At the r2SCAN+rVV10 level, SrCa3Te4 (Cmmm) shows a shear modulus of 26.1 GPa, a Young's modulus of 64.5 GPa, a Poisson ratio of 0.23, a density of 4.49 g/cm³, a hydrostatic bulk modulus of 40.3 GPa and a universal anisotropy index of 0.68.
According to r2SCAN+rVV10, TiCu3Te4 (P-43m, no. 215) has a shear modulus of 15.1 GPa, a Young's modulus of 39.7 GPa, a Poisson ratio of 0.31, a density of 6.18 g/cm³, a hydrostatic bulk modulus of 35.0 GPa and a universal anisotropy index of 0.02.
At the r2SCAN meta-GGA level, B-type Lu2O3 shows a shear modulus of 77.4 GPa, a Young's modulus of 202 GPa, a Poisson ratio of 0.30, a density of 10.3 g/cm³, a hydrostatic bulk modulus of 169 GPa and a universal anisotropy index of 0.81. When Lu2O3 (Ia-3) is measured, the Young's modulus is 178 GPa (ceramic) and the density is 9.4 g/cm³ (powder). When Lu2O3 (Mn2O3 type, Ia-3) is measured, the shear modulus is 69.31 GPa (polycrystal, 293 K, 96% dense, resonance), the Poisson's ratio is 0.287 (polycrystal, 293 K, 96% dense, resonance) and the bulk modulus is 139.74 GPa (polycrystal, 293 K, adiabatic, 96% dense, resonance).
According to r2SCAN meta-GGA, InBi2AgS5 (Cmc21, no. 36) has a shear modulus of 14.6 GPa, a Young's modulus of 38.8 GPa, a Poisson ratio of 0.33, a density of 6.03 g/cm³, a hydrostatic bulk modulus of 37.4 GPa and a universal anisotropy index of 0.77.